Calculated properties

bare amorphous HfO2, reaction Ru(tmm)(CO)3 → Ru(tmm)(CO)2* + CO (Ru(tmm)(CO)3 = tricarbonyl(trimethylenemethane)ruthenium) at a full inhibitor layer of aniline (bound by aniline → C6H6N* + H*; 1.7 per nm²), less one molecule per cell,, 1.19 nm² cell / r2SCAN+rVV10 (remark: one patch of a glass that a learned potential made; the reference layer relaxed to a lower form) / Bader charge of the reacting O atom at the transition state: -1.31 e / Bader charge of the reacting Ru atom at the transition state: 0.82 e / Bader charge of the reacting C atom at the transition state: 1.16 e
amorphous SiO₂ with 4.1×10¹⁴ OH/cm², tricarbonyl(trimethylenemethane)ruthenium adsorbed on a full inhibitor layer of (dimethylamino)dimethyl(octyl)silane (bound by SiMe2(nOct)(NMe2) + H* → SiC10H23* + C2H7N; 2.8 per nm²), less one molecule per cell,, 1.45 nm² cell, gas at 10 Pa / transition-state theory on HSE06-D3(BJ)//r2SCAN+rVV10 (remark: not checked against measurements; one patch of a glass that a learned potential made; the reference layer relaxed to a lower form; the slab has a lower form; with estimated vibrations) / log10 of the equilibrium fractional coverage by the intact molecule, ignoring reactions (250 °C): -8.1
clean ruthenium (0001) surface, reaction Co(CO)3(NO) → Co(CO)3* + NO*, 1.01 nm² cell / r2SCAN+rVV10 (remark: not checked against measurements) / reaction energy (from the separated reactants to the adsorbed products): -4.30 eV
TiN(100) (clean surface), reaction MoCl5 → MoCl4* + Cl* at a full inhibitor layer of CF3C2H4SH (bound by CF3C2H4SH → C3H4SF3* + ½ H2; 5.6 per nm²), less one molecule per cell,, 1.78 nm² cell / r2SCAN+rVV10 (remark: not checked against measurements) / transition-state energy (relative to the separated reactants): 0.39 eV / shift of the transition-state energy by the inhibitor (inhibited less uninhibited surface, each at its best site): 6.02 eV